Computed values

B7 Mg1 (Imma, No. 74), iron in an interstitial position / r2SCAN / binding energy of one added Fe atom -2.27 eV / volume that one added Fe atom takes up 8.7 Å³ / change of the cell's net moment with one Fe atom added 2 μB
CdZnTe2 (I-42d), interstitial Fe / r2SCAN+rVV10 (remark: may include the filling of a band) / binding energy of one added Fe atom -3.09 eV
Cd4 Se3 Te1 (P-43m, No. 215), iron in an interstitial position / r2SCAN+rVV10 (remark: may include the filling of a band) / binding energy of one added Fe atom -2.75 eV